Calculated properties

Task: estimate the r2SCAN with HSE06 band edges result for a nitrogen interstitial in rhombohedral perovskite lanthanum aluminum oxide (remark: a lower state may be missing; r2SCAN misplaces the host's 4f levels; a charge may not be stable; the host's gap may be too narrow).
Answer: transition level above valence band (+2/+1) 1.75 eV, transition level below conduction band (+2/+1) 3.57 eV, transition level above valence band (+1/0) 1.75 eV and transition level below conduction band (+1/0) 3.57 eV

Task: estimate the DD-RSH-CAM result for I on C's site in C (Fd-3m) (remark: not converged with the cell's size).
Answer: transition level above valence band (+3/+2) 1.03 eV, transition level below conduction band (+3/+2) 4.53 eV, transition level above valence band (+2/+1) 2.12 eV and transition level below conduction band (+2/+1) 3.44 eV

Task: estimate the G0W0 from r2SCAN + r2SCAN relaxation energies result for K on B's site in cubic BAs (F-43m) (remark: not converged with the cell's size; not checked against measurements).
Answer: transition level above valence band (0/-1) 1.17 eV and transition level above valence band (-1/-2) 1.71 eV

Q: What does HSE06 give for Ru interstitial inside the layer of free-standing monolayer 2H-WSe2 (remark: the same atoms are lower as another defect; such values missed their lab check)?
A: The transition level above valence band (+1/0) is 0.21 eV, the transition level below conduction band (+1/0) is 1.87 eV, the transition level relative to the vacuum level (+1/0) is -5.27 eV, the transition level above valence band (0/-1) is 1.27 eV, the transition level below conduction band (0/-1) is 0.81 eV and the transition level relative to the vacuum level (0/-1) is -4.21 eV.

Task: estimate the G0W0 from r2SCAN + r2SCAN relaxation energies result for W on Si's site in HfSiO4 (I41/amd) (remark: spin-orbit coupling matters here, and is left out; less sure for a partly filled d or f shell; the host's gap may be too narrow; not converged with the cell's size; not checked against measurements).
Answer: transition level above valence band (+2/+1) 3.73 eV

Q: What does HSE06 give for molybdenum on the indium site adjacent to aluminum on the indium site in bixbyite indium sesquioxide (Ia-3) (global-minimum configuration found for each charge state) (remark: not checked against measurements)?
A: The transition level above valence band (+2/+1) is 2.41 eV, the pressure coefficient of the transition level's height above the valence band (+2/+1) is -22 meV/GPa and the pressure coefficient of the transition level's depth below the conduction band (+2/+1) is 59 meV/GPa.

Q: What does r2SCAN with HSE06 band edges give for platinum on the aluminum site in Ga7AlAs8 (F-43m) (ordered alloy) (remark: spin-orbit coupling matters here, and is left out; less sure for a partly filled d or f shell)?
A: The transition level above valence band (0/-1) is 0.79 eV and the transition level below conduction band (0/-1) is 0.69 eV.

Q: What does HSE06 give for iridium on the niobium site in ferroelectric LN (R3c) (remark: spin-orbit coupling matters here, and is left out; less sure for a partly filled d or f shell; the host's gap is unsure)?
A: The transition level above valence band (+2/+1) is 1.08 eV, the transition level below conduction band (+2/+1) is 4.05 eV, the transition level above valence band (+1/0) is 2.29 eV, the transition level below conduction band (+1/0) is 2.84 eV, the transition level above valence band (0/-1) is 2.64 eV and the transition level below conduction band (0/-1) is 2.49 eV.